{"formula": "ordered Hf0.5Zr0.5O2", "sg": "Pc, no. 7", "case": "Ga(Hf) defect, polar orthorhombic phase, Hf and Zr in alternate (001) planes, charge -2, spin 1/2, about C1 symmetry, nucleus: O with 2 Zr at 2.06 to 2.16 Å and 1 Hf at 2.09 Å, 2.67 Å from the atom with the most spin", "xc": "PBEsol on HSE06 geometries", "remark": "this charge is never the stable one; the sign means little, as η is near 1", "¹⁷O NQCC [MHz]": -1.29}